Calculated properties

Formula	Symmetry	System	Functional	Workfunction [eV]
La3CSb(10-10) surface	P6_3/mmc	t_film = 18.1 Å	rev-vdW-DF2	3.3
RhPdNiAl(1 1 0) surface	F-43m	t_film = 6.3 Å	TM	4.8
NbRhPtCu(1 0 0) surface	I-4m2	t_film = 7.8 Å	DFT (PBEsol)	4.7
Ag2Te3(0 1 0) surface	Immm	t_film = 4.3 Å	DFT (PBEsol)	4.2
MgSc4Zr	P4/mmm	(110) surface, 11.3 Å film	HSE06 hybrid DFT	3.0
Ta2Mo2C3(0 1 0) surface	C2/m	t_film = 4.6 Å	r²SCAN+D3(BJ)	4.1
V4ZnC2S(11-20) surface	P-6m2	t_film = 4.5 Å	r²SCAN+D3(BJ)-ATM	4.4
Ni2As(1 1 1) surface	Fm-3m	t_film = 9.3 Å	BLYP	4.4
Sc2Pt3Sn(10-10) surface	P-3m1	t_film = 8.0 Å	HSE06 hybrid DFT	4.0
Ti5Ru3	-	slab cut parallel to the (110) plane, roughly 9 Å in thickness, outermost Ru sites occupied by Mn	r2SCAN meta-GGA	4.4
SrCuGe(0 0 1) surface	P2_13	t_film = 12.9 Å	mBEEF	3.3
Ag3Cu2(11-20) surface	R-3m	t_film = 11.1 Å	DFT-LDA	4.4